| compound | space group | case | functional | remark | (+1/0) level relative to the valence band maximum [eV] | (+1/0) level's depth below the conduction band minimum [eV] |
|---|---|---|---|---|---|---|
| C14H13N5O5 | P-1 | H vacancy, site 2i at 0.32 0.48 0.48 | r2SCAN+rVV10 with HSE06 band edges | further charges may be stable | 0.85 | 1.72 |